| Compound | Symmetry | Case | Theory | Remark | Result |
|---|---|---|---|---|---|
| gaseous In(NEtMe)2 | - | name: bis(ethylmethylamido)indium | binary-encounter-Bethe (BEB) theory on Hartree-Fock orbitals with an ωB97M-V threshold | not checked against measurements; its ionization threshold is unsure | maximum total electron-impact ionization cross section 25.0 Å²; peak position of the electron-impact ionization cross section 76 eV |
| substrate-free HfO₂ film 6 cation layers thick, cut parallel to the (110) plane of the tetragonal P42/nmc crystal | - | 1 O removed from each face of the 26 Å² slab cell with 2 Cl added for each one, indexed using cell edges of 3.6, 3.6 and 5.2 Å | r2SCAN+rVV10 | not checked against measurements; the film left that phase as it relaxed, and what it became depends on the search | excess stress per surface in the direction of the 5.04 Å cell edge (positive values tensile) -5.54 N/m; surface excess stress per side of the slab, at right angles to the 5.04 Å cell axis (negative if compressive) -3.20 N/m; absolute excess shear stress per surface along the 5.04 Å lattice vector 1.04 N/m |
| gas-phase dissociation Zr(NMe2)(OH)2⁻ → Zr(OH)2 + NMe2⁻ | - | - | ωB97M-V//ωB97X-D3(BJ) | not checked against measurements; a ground state's spin is unsure; more diffuse functions might bind the anion more | E_diss at 0 K 3.75 eV |
| alpha-quartz silica | P3₂21, #154 | Ir interstitial (Irᵢ), lowest-energy configuration for each charge state | DFT-HSE06 | the supercell may bias an open shell's anisotropy; not checked against measurements | lowest eigenvalue of the elastic dipole tensor in charge state +1, with the Fermi level at the VBM (positive for lattice expansion) 3.1 eV; intermediate principal value of the elastic dipole tensor (positive = expansive) for charge state +1, Fermi level at the VBM 3.6 eV; highest elastic dipole principal value for the defect with charge +1, Fermi level at the top of the valence band (expansion positive) 5.9 eV |
| Σ5 (110)/(7-10)[001] asymmetric tilt grain boundary in bcc Ta | - | - | PBEsol + Landauer transport | the same calculation in r2SCAN missed its lab check; may depend on the cell's size | specific resistance (resistance × area) 0.767 fΩ m²; mean electron reflection probability for incidence from the (110) grain 57.1 %; mean electron reflection probability for incidence from the (7-10) grain 58.5 %; conductance per area from the Landauer formula 0.7541 ×10¹⁵ S/m² |
| hydroxylated monoclinic ZrO2(-111), with 4.5 bridging OH per nm² | - | reaction MoCl5 → MoCl4* + Cl* at a full inhibitor layer of acetic acid (bound by AcOH + OH* → C2H3O2* + H2O; 4.5 per nm²), less one molecule per cell,, 1.33 nm² cell | rev-vdW-DF2//r2SCAN+rVV10 | not checked against measurements; a higher saddle may lie on the way; an unconfirmed saddle | apparent barrier (transition state vs. separated reactants) -0.09 eV; activation energy E_a referenced to the adsorbed state 0.74 eV; inhibitor-induced shift in transition-state energy (inhibited minus uninhibited surface, each at its best site) 2.39 eV |
| amorphous InGaZnO₄ (a-InGaZnO₄) | - | Zn atom (bonded to 4 O; to 5 O without the defect; 3.50 Å from the defect) at an O vacancy (charge 0; the missing O was bonded to 1 In, 1 Ga and 2 Zn; nearest metals Ga at 1.5 Å, Zn at 1.7 Å, In at 2.3 Å, Zn at 2.6 Å and Zn at 3.3 Å) | DFT-r2SCAN | such values missed their lab check; a learned potential made the glass | C_Q(⁶⁷Zn) -29.1 MHz; electric field gradient asymmetry parameter 0.83 |
| the gas-phase dissociation PhCN → Ph + CN | - | parent molecule: benzonitrile | B2GP-PLYP-D3(BJ)//ωB97X-D3(BJ) | not checked against measurements | energy required to break the bond at T = 0 K 5.97 eV |
| Ga + Sr system (two neutral atoms in free space) | - | lowest state found, E(AB) − E(A) − E(B) | scalar-relativistic Hartree-Fock | not checked against measurements | V(r = 0.25 Å) 11911.7 eV; V(r = 0.3 Å) 7647.6 eV; V(r = 0.35 Å) 5129.9 eV; V(r = 0.4 Å) 3591.8 eV; V(r = 0.45 Å) 2558.5 eV; V(r = 0.5 Å) 1874.4 eV |
| amorphous TiO₂ with 4.1×10¹⁴ OH/cm² | - | reaction O-H* + Ru(EtCp)2 → O-Ru(EtCp)* + EtCpH (Ru(EtCp)2 = bis(ethylcyclopentadienyl)ruthenium) at a full inhibitor layer of aniline (bound by aniline + OH* → C6H6N* + H2O; 2.7 per nm²), less one molecule per cell,, in-plane cell area 1.46 nm², pressure of the gas 10 Pa | transition-state theory on HSE06-D3(BJ)//r2SCAN+rVV10 | not checked against measurements; one patch of a glass that a learned potential made; the separated products may be too high; with estimated vibrations | E_a for desorption of the gaseous product (Arrhenius, 250 °C) 0.89 eV; log10 of the desorption rate constant of the gaseous product in s⁻¹ at 250 °C 9.7 |
| amorphous Ga-Zn oxide (Ga:Zn = 1:1) | - | O atom (bonded to 2 Ga and 1 Zn; to 1 Ga and 2 Zn without the defect; 1.90 Å from the defect) at an O vacancy holding two H (charge 0; as two H on metals; the missing O was bonded to 2 Ga and 1 Zn; nearest metals Ga at 1.8 Å, Zn at 1.9 Å, Ga at 2.2 Å, Zn at 3.2 Å and Ga at 3.2 Å) | DFT-r2SCAN | such values missed their lab check; a learned potential made the glass | oxygen-17 quadrupolar coupling C_Q 3.38 MHz; electric field gradient asymmetry parameter 0.84 |
| amorphous In-Ga-Zn oxide (In:Ga:Zn = 2:2:1) | - | O atom (bonded to 1 In and 2 Ga; 2.70 Å from the defect) at interstitial H (charge -1; as H on metal; nearest metals In at 1.7 Å, Ga at 2.5 Å, Ga at 2.6 Å, Zn at 3.2 Å and Ga at 3.3 Å) | HSE06 on r2SCAN geometries | such values missed their lab check; a learned potential made the glass; usually not the lowest form at this charge; includes a lasting rearrangement of the glass | oxygen-17 quadrupolar coupling C_Q 5.99 MHz |
| polar orthorhombic (Pca21) ZrO₂ with Cr on 6.25% of the cation sites and compensating vacancies on 1.56% of the O sites | - | fully relaxed, one Zr₃₀Cr₂O₆₃ special quasirandom structure (SQS), single-domain, x_1 along the long axis and x_3 along P, with P referenced to fluorite | DFT (LDA) | not checked against measurements | stiffness tensor element c44 81 GPa; stiffness tensor element c55 78 GPa; stiffness tensor element c66 120 GPa |
| Ta_W in free-standing monolayer 2H-WSe₂ | - | - | DFT-HSE06 | depends on the cell's size; such values missed their lab check | transition level ε(+/0) measured from the VBM -0.22 eV; transition level ε(+/0) measured down from the CBM 2.29 eV; (+1/0) charge transition level relative to the vacuum level -5.69 eV; transition level ε(0/-) measured from the VBM 0.52 eV; transition level ε(0/-) measured down from the CBM 1.55 eV; (0/-1) charge transition level relative to the vacuum level -4.95 eV |
| HfZrO4 | Pc | Ti on Hf's site, polar orthorhombic phase, Hf and Zr in alternate (001) planes, charge -1, spin 1/2, about C1 symmetry, nucleus: Hf with 7 O at 2.04 to 2.30 Å, 3.75 Å from the atom with the most spin | PBEsol on HSE06 geometries | - | atomic spin population (Voronoi partitioning) 0.003 electrons |
| wurtzite AlN with Ca on 25% of the cation sites and Hf on 25% of the cation sites | - | stress-free, one quasi-random Al24Ca12Hf12N48 cell | DFT-HSE06 | - | open-circuit longitudinal sound velocity along the c axis 6.18 km/s |
| gas-phase reaction BiF3 + NH3 → BiF2(NH2) + HF | - | - | ωB97M-V//PBE0-D3(BJ) | not checked against measurements; the saddle lies below the separated products; the barrier from the reactants' complex may be much higher | Δ‡H (one step, 298 K, from separated reactants) 10.3 kJ/mol; one-step free-energy barrier at T = 298 K and p = 1 bar, measured from the isolated reactants 51 kJ/mol; one-step free-energy barrier at T = 500 K and p = 1 bar, measured from the isolated reactants 79 kJ/mol; one-step free-energy barrier at T = 700 K and p = 1 bar, measured from the isolated reactants 108 kJ/mol |
| amorphous Si3N4 with 4.3 NH2 and 4.3 NH per nm² | - | reaction WF6 → WF5* + F* at a full inhibitor layer of acetylacetone (enol) (bound by Hacac + NH2* → C5H7O2* + NH3; 3.4 per nm²), less one molecule per cell,, 1.16 nm² cell, gas at 10 Pa | transition-state theory on optB88-vdW//r2SCAN+rVV10 | not checked against measurements; a product has no bond to the surface, and might desorb; a surface atom is drawn up, over an unknown barrier; an unconfirmed saddle; its edge-sharing tetrahedra may be unusually reactive; one patch of a glass that a learned potential made; the slab has a lower form; with estimated vibrations | common logarithm of the net per-site reaction rate in s⁻¹ at 250 °C, competition from other reactions ignored -10.4; common logarithm of the net per-site reaction rate in s⁻¹ at 400 °C, competition from other reactions ignored -7.9; common logarithm of the net per-site reaction rate in s⁻¹ at 550 °C, competition from other reactions ignored -6.2 |
| HfO₂ (polar orthorhombic, No. 29) doped with Gd and Nb on 6.25% and 6.25% of the cation sites respectively | - | σ = 0, one Hf₂₈Gd₂Nb₂O₆₄ SQS supercell, coherent polarization reversal with polar/spacer layer exchange | HSE06 on r2SCAN+rVV10 geometries | not checked against measurements; may be too low, as this method's own top may lie elsewhere; another path to the same state is lower | ΔE_sw (switching barrier) 32.7 meV per formula unit |
| tetragonal Ru2Al3 | I4/mmm, tetragonal | Cl substitutional on Al, Al 4e site | RPBE | not checked against measurements | ΔE_f relative to the most stable Cl site (Ru-rich limit set by E_f = 0 for a native defect) 0.00 eV; ΔE_f relative to the most stable Cl site (Al-rich limit set by E_f = 0 for a native defect) 0.52 eV; defect formation energy relative to the lowest-energy Cl site, with chemical potentials halfway between their extremes 0.00 eV |
| a-SiN:H with 20 at.% H (Si₄₄N₆₂H₂₆ model) | - | reaction Si-N + HF → Si-F + H-N of one molecule with one Si-N bond, one Si–N bond (1.78 Å, chosen for a low saddle-point energy), Si under attack 4-fold coordinated by N, leaving N shared by 1 H and 2 Si at 112° and 133° to the bond | PBE0-D3(BJ) on r2SCAN+rVV10 geometries | the glass is a bond-switching model; the attacked bond doesn't fully break | computed zone-center band gap of the reacted supercell 5.79 eV |
| gas-phase reaction MoCl5(NHMe2) → MoCl5 + HNMe2 | - | - | ωB97M(2)//PBE0-D3(BJ) | this method missed its lab check | DH_298 (bond dissociation enthalpy) 123.9 kJ/mol |
| gallium nitride (GaN) | - | B–N defect pair (B_Ga–Nᵢ), charge +1, spin 1, about Cs symmetry, nucleus: Ga with 4 N at 1.89 to 2.12 Å, 2.12 Å from the atom with the most spin | DD-PBE0 on HSE06 geometries | - | ⁶⁹Ga quadrupole coupling constant 67.5 MHz; atomic spin population (Voronoi partitioning) 0.018 electrons |
| PHCl₂⁺ → Cl⁺ + PHCl in the gas phase | - | - | ωB97M-V//ωB97X-D3(BJ) | not checked against measurements | E_diss at 0 K 6.73 eV |